First-principles data

Compound & Symmetry & Case & Method & Remark & Result \\
\hline
Heusler FeCo2Ge & Fm-3m & Mg substituting for Co, 6.25% Mg & DFT (LDA) & - & N(E) within ~0.4 eV of E$_F$ 1.211 states/eV per atom; spin polarisation near the Fermi level -64.64 %; total magnetic moment per cell 38.34 μ_B; highest spin magnetic moment among all atomic sites 2.588 μ_B \\
As1 Ga2 In2 N3 & P3m1 & tin-for-arsenic substitution (SnAs), 1 in every 4 substituted & DFT-HSE06 & doubtful & N(E) within ~0.4 eV of E$_F$ 0.099 states/eV per atom \\
MgV2O4 & I41/amd & Ni substituting for V, 1 in 8 & DFT-PBEsol & - & N(E) within ~0.4 eV of E$_F$ 0.594 states/eV per atom; spin polarisation near the Fermi level -5.79 %; total magnetic moment per cell 0.325 μ_B; highest spin magnetic moment among all atomic sites 1.413 μ_B \\
Ni1 Pt1 Ti1 Zn1 & I-4m2 & neutral platinum vacancy (VPt), periodic cell with 32 atoms & DFT-PBEsol & doubtful: the average over energy may be far from the value at the Fermi level itself, and can even change the other way & N(E) within ~0.4 eV of E$_F$ 0.571 states/eV per atom \\
Gd1 Rh1 Si1 & Pnma & - & optPBE-vdW & - & N(E) within ~0.4 eV of E$_F$ 0.602 states/eV per atom; spin polarisation near the Fermi level -13.92 %; highest spin magnetic moment among all atomic sites 6.801 μ_B \\
Si4 Zr5 & P6$_3$/mcm & indium-for-silicon substitution (InSi) (13-fold site), 1 in every 16 substituted & DFT-PBEsol & - & N(E) within ~0.4 eV of E$_F$ 0.570 states/eV per atom \\
As3 S1 Sn4 & Cmmm & - & optB88-vdW & - & N(E) within ~0.4 eV of E$_F$ 0.434 states/eV per atom \\
Pd4 Pt1 Se8 & R-3m & neutral palladium vacancy (VPd) (site 2 of 2), periodic cell with 52 atoms & rev-vdW-DF2 & - & N(E) within ~0.4 eV of E$_F$ 0.458 states/eV per atom \\
Pd5 Ta1 Zn4 & P4/mmm & neutral zinc vacancy (VZn) (site 1 of 2), periodic cell with 40 atoms & DFT-PBEsol & - & N(E) within ~0.4 eV of E$_F$ 0.340 states/eV per atom \\
B4 Mo1 Nb1 Ta2 & Amm2 & neutral boron vacancy (VB) (site 3 of 3), periodic cell with 24 atoms & DFT-HSE06 & - & N(E) within ~0.4 eV of E$_F$ 0.214 states/eV per atom \\
Al6 Co2 Ni3 Ru1 & Pmm2 & neutral ruthenium-on-cobalt antisite (RuCo) (next to 8 Al, 3 Co and 3 Ni), periodic cell with 24 atoms & vdW-DF2 & - & N(E) within ~0.4 eV of E$_F$ 0.386 states/eV per atom; spin polarisation near the Fermi level 0.73 % \\
Y3PtGa3 & P-1 & - & DFT-PBEsol & - & N(E) within ~0.4 eV of E$_F$ 0.726 states/eV per atom \\
Nb6 S1 Se3 & Amm2 & - & rev-vdW-DF2 & - & N(E) within ~0.4 eV of E$_F$ 0.541 states/eV per atom; mixing enthalpy with respect to I4/mmm Nb$_3$Se$_2$ and I4/mmm Nb$_3$S$_2$ 2.848 meV/atom \\
Ti2Ni-type Hf$_2$Rh & - & scandium-for-hafnium substitution (ScHf) (6-fold site), 1 in every 16 substituted & DFT-HSE06 & - & N(E) within ~0.4 eV of E$_F$ 0.673 states/eV per atom \\
Ti5In2Sn & I4/mmm & neutral Sn vacancy, 40-atom cell & vdW-DF3-opt1 & - & N(E) within ~0.4 eV of E$_F$ 1.144 states/eV per atom \\
Mg12PtIn3 & P4/mmm & Cd substituting for In (site 2 of 2), 1 in 6 & revTPSS & - & N(E) within ~0.4 eV of E$_F$ 0.415 states/eV per atom \\